DFT results

formula	theory	remark	adsorption energy from the free atom (negative if bound) [eV]
a single Cu adatom on Cu(100) with a quarter monolayer of N	RPBE	the same calculation in r2SCAN+rVV10 missed its lab check on metal adatoms; the added element's arrangement is assumed	-2.259